Calculations on a-Y2O3/a-SiO2 interface with a nearby oxygen vacancy (1.3 Å into the amorphous SiO2 from interface 1, at a site bonded to 2 Si + 1 Y) with HSE06 (remark: one site in one model) yield a net spin moment (charge state +1) of 1 μB, a shortest distance across the vacancy, Si-Y (charge state +1) of 3.11 Å and a largest Hirshfeld spin of one atom, on Si (charge state +1) of 0.56 μB.
Calculations on one Br atom on free-standing single-layer 1H-WSe2 with an opposite-face Se divacancy of minimal separation (where it lands) with HSE06-D3(BJ) on r2SCAN+rVV10 geometries yield a net spin moment of 1 μB, a size of the largest atomic moment that opposes the main one (in its PAW sphere) of 0.08 μB, a size of the largest atomic moment (in its PAW sphere) of 0.48 μB and a theoretical gap between the filled and empty levels at Γ (in a periodic sheet of 79 atoms) of 1.06 eV.
Calculations on an As vacancy with added H near the interface of Al2O3 on Ga-terminated GaAs(001) (1.7 Å into the GaAs from interface 1, the upper cation-terminated (001) face of GaAs against Al2O3) with HSE06 (remark: one site in one model; the passivant doesn't stay bonded at the defect; its depth differs with its charge) yield a net spin moment (charge state +4) of 0.00 μB, a length of the H atom's shortest bond, to O (charge state +4) of 0.969 Å and an intrinsic atomic orbital (IAO) charge of the H atom (charge state +4) of 0.42 e.
With HSE06, we obtain for Si on Ga's site with added H near the interface of Al2O3 on Al0.25Ga0.75N(0001) (3.4 Å into the Al0.25Ga0.75N from interface 1, the Ga face, (0001), of Al0.25Ga0.75N against Al2O3) (remark: one site in one model) a net spin moment (charge state 0) of 0.00 μB.
Calculations on interstitial O near the Al2O3/Ge(001) interface (1.5 Å into the Ge from interface 2, the lower (001) face of Ge against Al2O3, bonded to 2 Ge at charge 0, bonded to 1 Al + 2 Ge at charge -2) with HSE06 (remark: one site in one model) yield a net spin moment (charge state -2) of 0.00 μB, a length of the O atom's shortest bond, to Ge (charge state -2) of 1.809 Å and an intrinsic atomic orbital (IAO) charge of the O atom (charge state -2) of -0.83 e.
With HSE06, we obtain for interstitial Zn near the a-SiO2/a-InGaZnO4 interface in structure model 2 (0.7 Å into the amorphous SiO2 from interface 1, bonded to 4 O at charge +2, bonded to 4 O at charge 0) (remark: one site in one model) a net spin moment (charge state +2) of 0.00 μB, a length of the Zn atom's shortest bond, to O (charge state +2) of 1.878 Å and an intrinsic atomic orbital (IAO) charge of the Zn atom (charge state +2) of 1.53 e.
With HSE06, we obtain for a •C≡Si3 center with F added close to the interface of SiO2 with (11-20)-oriented 4H-SiC (0.9 Å into the 4H-SiC from interface 2) (remark: one site in one model; the passivant doesn't stay bonded at the defect; the defect moves or rebonds away from this site; its depth differs with its charge) a net spin moment (charge state -1) of 1 μB, a length of the F atom's shortest bond, to Si (charge state -1) of 1.600 Å, an intrinsic atomic orbital (IAO) charge of the F atom (charge state -1) of -0.55 e and a largest Hirshfeld spin of one atom, on C (charge state -1) of 0.39 μB.
Calculations on an extra La atom in amorphous MgAl2O4 (charge +1, mean over cells' lowest sites) with r2SCAN (remark: a learned potential made the glass; charge or spin leaves the guest in some cells) yield a net spin moment of 0.0 μB.
Calculations on a Ge dangling bond (backed by two Ge and one Si) with added F near the interface of SiO2 on relaxed Si0.25Ge0.75(001) (0.5 Å into the Si0.25Ge0.75 from interface 2) with HSE06 (remark: one site in one model) yield a net spin moment (charge state 0) of 0.00 μB, a length of the F atom's shortest bond, to Ge (charge state 0) of 1.759 Å and an intrinsic atomic orbital (IAO) charge of the F atom (charge state 0) of -0.54 e.
With HSE06, we obtain for a regular As-As bond with 2 added F atoms near the Al2O3/As-terminated In0.5Ga0.5As(001) interface (1.2 Å into the In0.5Ga0.5As from interface 2, the lower As-terminated (001) face of In0.5Ga0.5As against Al2O3) (remark: one site in one model; the passivant doesn't stay bonded at the defect) a net spin moment (charge state -2) of 0.00 μB.
With rev-vdW-DF2 on r2SCAN+rVV10 geometries, we obtain for single P atom + free-standing monolayer h-BN with a 6-atom, one-ring pore and 6 rim atoms each terminated by one H (where it lands) a net spin moment of 1 μB.
With RPBE-D3(0) on r2SCAN+rVV10 geometries, we obtain for one H2O molecule on free-standing graphene with a trivacancy (dissociated and chemisorbed) (remark: bonds of the sheet break open; one such state, which may not be the lowest; the spin state depends on the k-mesh) a net spin moment of 0.01 μB.
With HSE06, we obtain for Co on Si's site near the interface of pseudomorphic Si0.75Ge0.25 on Si(001) (2.1 Å into the Si0.75Ge0.25 from interface 1, at a site bonded to 4 Si) (remark: one site in one model) a net spin moment (charge state -2) of 3 μB, a length of the Co atom's shortest bond, to Si (charge state -2) of 2.307 Å, an intrinsic atomic orbital (IAO) charge of the Co atom (charge state -2) of 0.77 e and a largest Hirshfeld spin of one atom, on Co (charge state -2) of 2.25 μB.
With HSE06, we obtain for a Si dangling bond (backed by three Si, a centre of the Pb family) with added O near the interface of SiO2 on Si0.75Ge0.25(110) with the in-plane lattice parameter of the Si0.75Ge0.25 fixed to that of Si (0.8 Å into the Si0.75Ge0.25 from interface 2) (remark: one site in one model; the passivant also bonds to other atoms) a net spin moment (charge state -1) of 0.00 μB, a length of the O atom's shortest bond, to Si (charge state -1) of 1.607 Å and an intrinsic atomic orbital (IAO) charge of the O atom (charge state -1) of -0.91 e.
Calculations on one H atom on free-standing monolayer h-BN with a six-atom hole (one ring) whose 6 rim atoms each carry one H (where it lands) with rev-vdW-DF2 on r2SCAN+rVV10 geometries yield a net spin moment of 1 μB.
With r2SCAN+rVV10, we obtain for single S atom on free-standing 1L h-BN with a one-ring hexavacancy (where it lands) a net spin moment of 0.00 μB.